[r2SCAN] La23MoO48 in Pm (remark: the magnetic order is undecided): largest atomic magnetic moment = 0.42 Bohr magnetons, saturation magnetization = 0.01 T, energy of the lowest non-ferromagnetic order relative to the ferromagnetic state = 0.0 meV per magnetic atom
[RPBE] Rh7Au5Be10 in Amm2, (001) surface: energy of sulfur adsorption with the revised Perdew–Burke–Ernzerhof (RPBE) functional = -1.15 eV
[HSE06] Ge3B7As3N7 in P-3: calculated energy band gap = 1.2 eV
[r2SCAN] Hf2CsN3 in R3m: net magnetization = 0.0 Bohr magnetons per atom